{"formula": "second transition state in the aqueous oxidation of the Si-Si bond of SiH(OSiH3)2-SiH3 (a cluster model of silicon's native oxide) by peracetic acid with HF", "case": "3 further explicit waters, etchant at 1 mol/L, its parts already together, multistep oxidation; at this point: Si-O forms, Si-Si breaks, O-O breaks and H transfer", "xc": "B3LYP-D4/C-PCM", "distance between the central Si and the leaving Si [angstrom]": 2.427, "magnitude of the imaginary vibrational frequency [cm⁻¹]": 470}
{"formula": "the first transition state in the aqueous oxidation of the Si-Si bond of Si(SiH3)3-SiH3 (a cluster model of silicon) by H2O2 with HF", "case": "3 further explicit waters, etchant at 1 mol/L, its parts already together, multistep oxidation; at this point: Si-F forms and 2 H transfers", "xc": "B3LYP-D4/C-PCM", "distance between the central Si and the leaving Si [angstrom]": 2.438, "magnitude of the imaginary vibrational frequency [cm⁻¹]": 131}
{"formula": "third intermediate in the aqueous cleavage of the Si-Si bond of SiH(OH)2-SiH3 (a cluster model of silicon) by water (helped by NH3)", "case": "3 further explicit waters, etchant at 1 mol/L, associative path; at this point: with the bond broken and a new group on the center", "xc": "B3LYP-D4/C-PCM", "distance between the central Si and the leaving Si [angstrom]": 4.255}
{"formula": "intermediate in the aqueous cleavage of the Si-Si bond of SiH2(SiH3)-SiH3 (a cluster model of silicon) by HF2⁻", "case": "1 further explicit water, etchant at 1 mol/L, associative path; at this point: adduct", "xc": "B3LYP-D4/C-PCM", "distance between the central Si and the leaving Si [angstrom]": 2.343, "Si-F bond length (entering group) [angstrom]": 2.000, "angle between the newly formed bond and the leaving-group bond [degrees]": 90}
{"formula": "intermediate in the aqueous oxidation of the Si-Si bond of Si(OH)F-Si on an edge of a ten-atom cage cut from silicon and capped with H, as on a (100) face (a cluster model of silicon) by H2O2 with HCl", "case": "3 further explicit waters, etchant at 1 mol/L, its parts already together, multistep oxidation; at this point: adduct", "xc": "B3LYP-D4/C-PCM", "distance between the central Si and the leaving Si [angstrom]": 2.365}
{"formula": "first transition state in the aqueous cleavage of the Si-Si bond of Si(SiH3)3-SiH3 (a cluster model of silicon) by acid hydrolysis with H3O⁺", "case": "3 further explicit waters, etchant at 1 mol/L, dissociative path; at this point: Si-Si breaks and 2 H transfers", "xc": "B3LYP-D4/C-PCM", "distance between the central Si and the leaving Si [angstrom]": 2.581, "magnitude of the imaginary vibrational frequency [cm⁻¹]": 1161}
{"formula": "third transition state in the aqueous oxidation of the Si-Si bond of SiH2(OH)-SiH3 (a cluster model of silicon) by H2O2 with HCl", "case": "3 further explicit waters, etchant at 1 mol/L, its parts already together, multistep oxidation; at this point: 2 Si-O bonds form, Si-Si breaks, O-O breaks and H transfer", "xc": "B3LYP-D4/C-PCM", "distance between the central Si and the leaving Si [angstrom]": 2.460, "magnitude of the imaginary vibrational frequency [cm⁻¹]": 564, "length of the partially formed Si-O bond [angstrom]": 2.885, "angle between the incoming and leaving groups at the reaction center [degrees]": 98}
{"formula": "the first transition state in the aqueous cleavage of the Si-Si bond of SiHF2-SiH3 (a cluster model of silicon) by HF with H3O⁺", "case": "3 further explicit waters, etchant at 1 mol/L, its parts already together, associative path; at this point: Si-F forms", "xc": "B3LYP-D4/C-PCM", "distance between the central Si and the leaving Si [angstrom]": 2.339, "magnitude of the imaginary vibrational frequency [cm⁻¹]": 94, "length of the partially formed Si-F bond [angstrom]": 2.293, "angle between the incoming and leaving groups at the reaction center [degrees]": 78}
{"formula": "third transition state in the aqueous oxidation of the Si-Si bond of Si(SiH3)F2-SiH3 (a cluster model of silicon) by HO2⁻", "case": "6 further explicit waters, etchant at 1 mol/L, multistep oxidation; at this point: Si-O forms, Si-Si breaks, O-O breaks and H transfer", "xc": "B3LYP-D4/C-PCM", "distance between the central Si and the leaving Si [angstrom]": 2.487, "magnitude of the imaginary vibrational frequency [cm⁻¹]": 400}
{"formula": "aqueous-phase intermediate in Si-Si bond oxidation of cluster Si(SiH3)(OH)2-SiH3 (silicon model) with H2O2", "case": "6 further explicit waters, etchant at 1 mol/L, multistep oxidation; at this point: adduct", "xc": "B3LYP-D4/C-PCM", "distance between the central Si and the leaving Si [angstrom]": 2.361}
{"formula": "third transition state in the aqueous cleavage of the Si-Si bond of SiH(NH2)2-SiH3 (a cluster model of silicon-rich nitride) by HF", "case": "3 further explicit waters, etchant at 1 mol/L, associative path; at this point: Si-O forms", "xc": "B3LYP-D4/C-PCM", "distance between the central Si and the leaving Si [angstrom]": 2.335, "magnitude of the imaginary vibrational frequency [cm⁻¹]": 85, "length of the partially formed Si-O bond [angstrom]": 2.738, "angle between the incoming and leaving groups at the reaction center [degrees]": 70}
{"formula": "first transition state in the aqueous oxidation of the Si-Si bond of Si(SiH3)2F-SiH3 (a cluster model of silicon) by H2O2 with F⁻", "case": "3 further explicit waters, etchant at 1 mol/L, its parts already together, multistep oxidation; at this point: Si-O forms and H transfer", "xc": "B3LYP-D4/C-PCM", "distance between the central Si and the leaving Si [angstrom]": 2.355, "magnitude of the imaginary vibrational frequency [cm⁻¹]": 75, "length of the partially formed Si-O bond [angstrom]": 2.134, "angle between the incoming and leaving groups at the reaction center [degrees]": 85}
{"formula": "the first intermediate in the aqueous cleavage of the Si-Si bond of SiF3-Si(OH)3 (a cluster model of silicon) by HF2⁻", "case": "3 further explicit waters, etchant at 1 mol/L, associative path; at this point: adduct", "xc": "B3LYP-D4/C-PCM", "distance between the central Si and the leaving Si [angstrom]": 2.342}
{"formula": "second intermediate of Si–Si bond scission in Si(SiH3)2(OH)–SiH3 (Si cluster model) by aqueous OH⁻", "case": "4 further explicit waters, etchant at 1 mol/L, associative path; at this point: with the bond broken and a new group on the center", "xc": "B3LYP-D4/C-PCM", "distance between the central Si and the leaving Si [angstrom]": 4.164}
{"formula": "first intermediate (INT1) of the HF2⁻-induced Si-Si bond cleavage in Si(OH)3-Si(SiH3)3 (silicon cluster model) in water", "case": "3 further explicit waters, etchant at 1 mol/L, associative path; at this point: adduct", "xc": "B3LYP-D4/C-PCM", "distance between the central Si and the leaving Si [angstrom]": 2.359, "Si-F bond length (entering group) [angstrom]": 1.767, "angle between the newly formed bond and the leaving-group bond [degrees]": 88}